- ZrNbPd12Sb2 (I4/mmm), +1.6% uniaxial strain along [100]: r2SCAN V/N 16.0 Å³/atom
- rhombohedral YCaB2S6 (R-3, rhombohedral): SevenNet-0 (machine-learned potential) V/N 23.0 Å³/atom